Crystal & Space group & Case & Method & Remark & Result \\
\hline
Cs3RbPd2H8 & P-4 & - & WC & doubtful & hole mass (harmonic mean over directions) 8.339 m_e \\
Ti$_{3}$FeIr$_{2}$ & P4/mmm & - & DFT-LDA & - & density of states within about 0.4 eV of the Fermi level 0.865 states/eV per atom \\
CsO$_{3}$Br & R3m & (11$\bar{2}$0) facet, 9.7 Å film & DFT (r2SCAN) & - & electron affinity 2.10 eV \\
D024 ZrPt3 & P63/mmc & - & SG4 & - & density of states within about 0.4 eV of the Fermi level 0.225 states/eV per atom \\
La$_{2}$AgP$_{2}$O & C2/m & - & hybrid DFT (HSE06) & - & volume 21.1 Å³ per atom \\
Ba$_{2}$MnO$_{4}$ & I4/mmm & - & HSE12s & not the ground state & density of states within about 0.4 eV of the Fermi level 0.060 states/eV per atom; spin polarisation near the Fermi level 0.00 %; largest spin moment on one atom 2.876 μB \\
Y4RuIr & C2/c & neutral Y vacancy (4-fold site), 24-atom cell & DFT (PBEsol) & - & density of states within about 0.4 eV of the Fermi level 0.743 states/eV per atom \\
SnNi$_{2}$Se$_{3}$ & P$\bar{3}$m1 & - & SevenNet-l3i5 (machine-learned potential) & - & volume 20.4 Å³ per atom \\
SrZrPd$_{2}$ & P4/mmm & - & PBEsol+DMFT & - & largest lasting moment of a d shell in the paramagnet 0.000 μB; largest instantaneous moment of a d shell 0.693 μB; mass enhancement of the quasiparticles 1.005 \\
IrCo & I4$_{1}$/amd & (001) facet, 3.7 Å film & PET-OMat-S (machine-learned potential) & - & surface energy 2.80 J/m² \\
HgAl2S4 & I-4 & neutral S vacancy, 35-atom cell, from the pure elements & DFT (r2SCAN) & - & formation energy 2.62 eV \\
Ba$_{2}$IrO$_{4}$ & I4/mmm & - & DFT-LDA & - & density of states within about 0.4 eV of the Fermi level 0.496 states/eV per atom \\